B2 Fe1 Ir5 Y2 (space group #127), (311) surface by r2SCAN → work function 3.9 eV
η-AuSn4 (space group #68), (111) surface by r2SCAN → work function 4.2 eV
Cu3 Ga1 Mg2 (space group #166), (21-31) surface by r2SCAN → work function 3.8 eV
Ca1 Pd3 Se4 (space group #223), (211) surface by r2SCAN → work function 5.3 eV
O12 Re1 Sm6 (space group #148), (0001) surface by r2SCAN → work function 3.6 eV
Bi1 Pd1 (space group #129), (001) surface by optB86b-vdW → work function 4.1 eV
Al1 Hf1 Ni1 (space group #74), (100) surface, NM calculation by r2SCAN → work function 4.2 eV
Be4 Ni5 Si2 (space group #71), (011) surface, NM calculation by LDA → work function 4.8 eV